{"formula": "monoclinic NaNd2O6Ru", "sg": "P21/c", "xc": "r2SCAN meta-GGA", "Ru a-axis RMS displacement at 298 K [angstrom]": 0.061, "rms vibrational amplitude of Ru in the b direction at 298 K [angstrom]": 0.059, "√⟨u_c²⟩ of Ru at 298 K [angstrom]": 0.060, "O a-axis RMS displacement at 298 K [angstrom]": 0.086, "rms vibrational amplitude of O in the b direction at 298 K [angstrom]": 0.082, "√⟨u_c²⟩ of O at 298 K [angstrom]": 0.088}
{"formula": "BaC4O4", "sg": "I4/mcm", "xc": "r2SCAN meta-GGA", "√⟨u_c²⟩ of Ba at 298 K [angstrom]": 0.100, "u_rms of Ba perpendicular to c at 298 K [angstrom]": 0.110, "√⟨u_c²⟩ of C at 298 K [angstrom]": 0.094, "u_rms of C perpendicular to c at 298 K [angstrom]": 0.116, "√⟨u_c²⟩ of O at 298 K [angstrom]": 0.117, "u_rms of O perpendicular to c at 298 K [angstrom]": 0.137}
{"formula": "orthorhombic Au2BaP4", "sg": "Fddd", "xc": "r2SCAN meta-GGA", "P a-axis RMS displacement at 298 K [angstrom]": 0.106, "rms vibrational amplitude of P in the b direction at 298 K [angstrom]": 0.112, "√⟨u_c²⟩ of P at 298 K [angstrom]": 0.124}
{"formula": "rhombohedral CdSeTeZn", "sg": "R3m", "xc": "r2SCAN+rVV10", "√⟨u_c²⟩ of Se at 298 K [angstrom]": 0.116, "u_rms of Se perpendicular to c at 298 K [angstrom]": 0.124}